First-principles data

Calculations on the band of the C-C stretch of CH3 bonded to C (mixed with the symmetric N-C stretch of CH2 bonded to C and N; rock of CH3 bonded to C; the 2nd highest in wavenumber of 3 such; one mode per cell) at the reacting site after the step O-H* + SiMe3(NEt2) → O-SiMe2(NEt2)* + CH4 on SiO2(101) (α-cristobalite, 4.9 single silanols/nm²) (1.6 nm² per periodic cell) with rev-vdW-DF2 (remark: not checked against measurements; the product may have lower forms) yield an infrared intensity (per cell, field normal to the surface) of 14 km/mol.